{"compound": "ZnPbSSe", "space_group": "P3m1, No. 156", "method": "PBEsol", "remark": "doubtful", "mean electronic dielectric constant ε_∞": 9.676, "n_avg (long-wavelength limit, mean over directions)": 3.111}
{"compound": "ordered Mo0.75W0.25Se3", "space_group": "P-1, No. 2", "method": "PBEsol", "minimum optical phonon frequency ω_min at the Γ point (imaginary modes negative) [cm-1]": 30.51}
{"compound": "AuBO2", "space_group": "I-42d, No. 122", "method": "SCAN+rVV10", "mean atomic volume [A^3/atom]": 9.4}
{"compound": "Al2CuTi3", "space_group": "P4/mmm, No. 123", "method": "HSE06", "remark": "without LO-TO splitting", "highest-frequency Γ mode without LO–TO splitting [cm-1]": 311}
{"compound": "VNb", "space_group": "Fd-3m", "method": "PBEsol", "mean atomic volume [A^3/atom]": 15.3}
{"compound": "Cu2CaSiS4", "space_group": "I-42m, No. 121", "method": "MACE-MPA-0 (machine-learned potential)", "minimum optical phonon frequency ω_min at the Γ point (imaginary modes negative) [cm-1]": 67.52}
{"compound": "Al5NiRu4", "space_group": "P4/mmm, No. 123", "method": "r²SCAN-L", "formation energy [eV/atom]": -0.69}
{"compound": "CGeSi4", "space_group": "Cm, No. 8", "method": "PBEsol", "mean atomic volume [A^3/atom]": 16.6}
{"compound": "Sn2ZrS4Se2", "space_group": "P3m1, No. 156", "system": "at 2 GPa", "method": "HSE06+D3(BJ)", "calculated minimum direct band gap [eV]": 1.751}
{"compound": "GeHfO4", "space_group": "Cmmm, No. 65", "method": "HSE06", "calculated band gap [eV]": 3.39}
{"compound": "fluorite-type purple plague", "system": "+2.4% biaxial strain in the (001) plane", "lab value": "unstrained AuAl2 (fcc, Fm-3m): density = 7.71 g/cm³ (X-ray density from lattice constant)", "method": "r²SCAN", "crystal density [g/cm^3]": 7.529, "mean nearest-neighbour distance [Å]": 2.621, "distance from aluminum to the closest atom in its first coordination shell [Å]": 2.621, "maximum first-shell bond length around aluminum [Å]": 2.621, "(001) out-of-plane strain [%]": -2.764}
{"compound": "Mo5Ta2", "space_group": "I4/mmm, No. 139", "method": "r²SCAN", "minimum optical phonon frequency ω_min at the Γ point (imaginary modes negative) [cm-1]": 75.40}
{"compound": "Ga2AgAu2", "space_group": "P-3m1, No. 164", "method": "PBEsol", "remark": "without LO-TO splitting", "highest-frequency Γ mode without LO–TO splitting [cm-1]": 181}
{"compound": "Al3RhNiNb", "space_group": "I4/mmm, No. 139", "method": "PBEsol", "mean atomic volume [A^3/atom]": 13.8}
{"compound": "CaRhNiSi2", "space_group": "I-4m2", "method": "r²SCAN", "length of lattice vector a [Å]": 3.986, "c-axis lattice parameter [Å]": 9.972, "crystal density [g/cm^3]": 5.405, "mean nearest-neighbour distance [Å]": 2.495}
{"compound": "BaYNi2Si2", "space_group": "P4mm", "method": "PBEsol", "remark": "without LO-TO splitting", "highest-frequency Γ mode without LO–TO splitting [cm-1]": 337}